Crystal; Space group; Method; Remark; Mixing energy relative to TaS₂ and NbS₂ in the P3̄m1 structure [meV atom⁻¹]
ordered Ta₀.₅Nb₀.₅S₂; P2/m, no. 10; MACE-MPA-0 (machine-learned potential); doubtful: it includes the strain energy of another functional's geometry; -7.625